DFT results

Within rev-vdW-DF2, Al(hfac) adsorbed on Rh(211) (hfac: hexafluoroacetylacetonate) is found to have a shortest bond from adsorbate Al to surface Rh of 2.40 Å, a shortest bond from adsorbate C to surface Rh of 2.11 Å, a Al-O bond length within the adsorbate of 1.82 Å, a O-C bond length within the adsorbate of 1.34 Å, a longest C-C bond length within the adsorbate of 1.53 Å and a longest C-F bond length within the adsorbate of 1.37 Å.

AlH2Cp adsorbed on Al/Rh-terminated RhAl(110) was studied in rev-vdW-DF2 (remark: some starts fell apart, so it may be short-lived), where its shortest bond from adsorbate Al to surface Rh equals 2.47 Å, its shortest bond from adsorbate Al to surface Al equals 2.61 Å, its shortest bond from adsorbate C to surface Rh equals 2.25 Å, its shortest bond from adsorbate C to surface Al equals 2.28 Å, its shortest bond from adsorbate H to surface Rh equals 1.66 Å and its longest C-C bond length within the adsorbate equals 1.51 Å.